Simulation summary

HSE06 ΔSCF on r2SCAN+rVV10 geometries predicts that a surface O atom (bonded to 3 Hf, and to Zr of the adsorbate; 1.4 Å below the adsorbate-free surface's top heavy atom) beside intact adsorbed ZrCl4 on hydroxylated monoclinic HfO2(-111) surface (2.3 terminal OH/nm², 2.3 bridging OH/nm²) (surface concentration Γ = 0.76 nm⁻²) (remark: its lab check passed, but had no case like this; at best metastable, as a reacted form is lower; a bond of the surface opens) has a core-level O 1s binding energy (from the vacuum level of the adsorbate-free surface, calibrated to one measured line) of 535.48 eV and a core-level O 1s binding-energy shift (relative to the substrate's own line) of 0.29 eV. r2SCAN ΔSCF on r2SCAN+rVV10 geometries predicts that a surface O atom (bonded to 3 Mo, and to Ga of the adsorbate; 0.2 Å above the adsorbate-free surface's top heavy atom; one of 2 alike) beside reacted GaEt3 (split into C4H10Ga (on O) and C2H5 (on Mo)) on Mo(110), with half a layer of O in threefold hollows (2×1) (coverage 0.89 per nm²) (remark: its lab check passed, but had no case like this; other products may be lower) has a core-level O 1s binding energy (from the Fermi level, calibrated to one measured line) of 530.62 eV. PBEsol ΔSCF on r2SCAN+rVV10 geometries predicts that a surface O atom (bonded to Si, and to Hf of the adsorbate; 0.4 Å below the adsorbate-free surface's top heavy atom) beside the adsorbed product of the step O-Hf(NEtMe)3* + H → O-Hf(NEtMe)2(NMeCHMe)* + H2 (earlier: Hf(NEtMe)4 binds at O-H and loses NEtMe as HNEtMe) on SiO2(101) (α-cristobalite, single SiOH: 4.9 nm⁻²) (surface concentration Γ = 0.61 nm⁻²) (remark: its lab check passed, but had no case like this; the product may have lower forms) has a core-level O 1s binding energy (from the vacuum level of the adsorbate-free surface, calibrated to one measured line) of 536.32 eV and a core-level O 1s binding-energy shift (relative to the substrate's own line) of -1.62 eV. r2SCAN ΔSCF on r2SCAN+rVV10 geometries gives a surface O atom (bonded to 5 Al; 2.2 Å below the adsorbate-free surface's top heavy atom; one of 3 alike) beside the adsorbed product of the step SiMe3(NMe2) → SiMe3* + NMe2* on bare α-Al2O3 (0001) substrate (surface concentration Γ = 0.73 nm⁻²) (remark: its lab check passed, but had no case like this; the product may have lower forms) a core-level O 1s binding energy (from the vacuum level of the adsorbate-free surface, calibrated to one measured line) of 535.79 eV, a core-level O 1s binding-energy shift (relative to the substrate's own line) of 0.45 eV, an initial-state part of the O 1s shift (relative to the substrate's own line) of 0.54 eV and a final-state (screening) part of the O 1s shift (relative to the substrate's own line) of -0.09 eV.